Simulation summary

Zn4O3Se (I-42m) | HSE06 | volume per atom 14.2 Å^3/atom
Ni2Se3 (Cmcm), in the Pd2Se3 lattice | rev-vdW-DF2 | calculated minimum vertical band gap 0.292 eV
ZrFeSi (P4/nmm), in the LuFeSi lattice | HISS | density of electronic states g(E) within roughly 0.2 eV on either side of the Fermi level 0.283 states/eV per atom
Si2CN4 (Aea2), uniaxial [010] strain of +0.5% | GFN1-xTB (tight binding) | volume per atom 14.3 Å^3/atom
BaPbNCl (Pmm2), pressure: 3 GPa | PBEsol | calculated bandgap 0.00 eV
Cd3HgS3Se (Amm2) | PBEsol | volume per atom 25.7 Å^3/atom
O3-lithium chromite | PBEsol (remark: not the ground state) | softest optical mode frequency at q = 0 (negative if unstable) 229.8 cm-1
C2H4O2SSe (Pc), uniaxial [010] strain of -3% | HSE06+D3 | calculated minimum vertical band gap 4.687 eV
SbAs3Se6 (P2_1/m) | HSE06+D3 | calculated bandgap 0.92 eV
AlB5N6 (P3m1), at 9 GPa | r2SCAN | calculated minimum vertical band gap 5.140 eV
Ti2TaC (P6_3/mmc), pressure: 15 GPa | HSE06 | density of electronic states g(E) within roughly 0.2 eV on either side of the Fermi level 0.596 states/eV per atom
B19 VPt, uniaxial [100] strain of +2.4% | r2SCAN | mean magnitude of the group velocity on the Fermi surface 3.181 10⁵ m/s | uniaxial stress σ (positive in tension) 8.158 GPa
CaMg5As4 (P-3m1) | BLYP | formation energy per atom -0.91 eV per atom
TlCuF3 (Pm-3m) | r²SCAN+rVV10 | volume per atom 13.4 Å^3/atom
NaFeAlH6 (P312), ε_biax = +1.5% in the (0001) plane, all other strains zero | B3LYP | calculated minimum vertical band gap 3.460 eV
ZnCdNbN3 (Cm) | HSE06 | strong-absorption edge at α = 10 × 10⁴ cm⁻¹ 3.718 eV | optical reflectance for 589 nm light 20.65 % | real part of the complex refractive index at 589 nm 2.666 | Im(ñ) at 589 nm 0.000 | real part of the complex refractive index at 193 nm 2.558 | Im(ñ) at 193 nm 1.709
AlIrLi2 (I4/mmm), in the MgIrLi2 lattice | LDA (remark: doubtful) | density of electronic states g(E) within roughly 0.2 eV on either side of the Fermi level 0.358 states/eV per atom | mean magnitude of the group velocity on the Fermi surface 6.898 10⁵ m/s
Mg2PdO3 (Immm) | vdW-DF | density of electronic states g(E) within roughly 0.2 eV on either side of the Fermi level 0.692 states/eV per atom
AgIn3Sb2Te2 (P-4m2) | r2SCAN | formation energy per atom -0.30 eV per atom
Ta3W2Al6 (Cmmm) | r2SCAN | formation energy per atom -0.13 eV per atom
Tl2VSCl5 (I4mm), (001)-plane biaxial strain: +2% | HSE06 | volume per atom 27.1 Å^3/atom
Cr2Pd2AgAu3 (Fmmm) | BEEF-vdW | density of electronic states g(E) within roughly 0.2 eV on either side of the Fermi level 0.555 states/eV per atom | spin polarization around the Fermi energy 65.78 % | largest atomic spin magnetic moment 3.754 Bohr magnetons
C3Se2 (Cmce), in the C3S2 lattice | r2SCAN (remark: doubtful) | CBM effective mass 0.97 m₀
Nb5Ag3 (C2/m) | LAK (remark: doubtful: it includes the strain energy of another functional's geometry) | formation energy per atom 0.44 eV per atom